Calculations on Ti₃TeO₈ (space group P1) with DFT-r2SCAN yield a refractive indices for light polarised (at θ = 78° from z and φ = −59° from x) of 1.777, a refractive indices for light polarised (at θ = 33° from z and φ = −168° from x) of 1.848 and a refractive indices for light polarised (at θ = 60° from z and φ = 38° from x) of 1.998.
With DFT-r2SCAN, we obtain for Mg2CdZn2Te5 (space group I-4m2) a refractive indices for light polarised (across c) of 2.557 and a refractive indices for light polarised (along c) of 2.517.